[HSE06] ZnAs (space group P21/c): total magnetic moment per atom = 0.00 μB/atom
[r2SCAN] RuOs2B6 (space group Pmmn): formation energy from the elements = -0.27 eV atom⁻¹
[PBEsol] NiBeSi (space group No. 62): total magnetic moment per atom = 0.00 μB/atom
[revTPSS] BaOs2As2 (space group No. 139): volumetric mass density = 10.51 g/cc, N(E_F) = 0.44 per eV per atom
[r2SCAN+rVV10] Ba2BiO (space group No. 227): intermediate-to-maximum principal plasma frequency ratio = 1, integrated solar absorptance A_sol of an optically flat surface = 66 %, daylight transmittance at a film thickness of 200 nm = 4 %, LSPR quality factor −ε′/ε″ (λ = 555 nm) = 0.00, optical reflectance for 555 nm light = 13 %, ΔR between polarizations at 555 nm = 0 points
[strained cells' levels (r2SCAN, without spin-orbit coupling)] CdSbAs (space group No. 33), temperature: 900, bands: hse06, carriers: electrons, doping: 19: electron DP constant = 1.0 eV
[r2SCAN+rVV10] K2Se5 (potassium pentaselenide) (space group No. 19): formation energy from the elements = -0.69 eV atom⁻¹
[PBEsol] CaCu2Al (space group Pna21): formation energy from the elements = -0.24 eV atom⁻¹
[HSE06] SiS2 (silicon disulfide) (space group No. 137): computed band-gap energy = 2.57 eV
[r2SCAN] AgIr3O8 (310) (space group No. 71): workfunction = 6.16 eV
[r2SCAN+rVV10] AlSbAs2 (space group No. 62): volumetric mass density = 4.96 g/cc, E_compound − E_competing phases = 96 meV per atom, atomization energy per atom = 3.38 eV atom⁻¹
[r2SCAN] NaMgBrCl2 (space group Pnma): formation energy from the elements = -1.98 eV atom⁻¹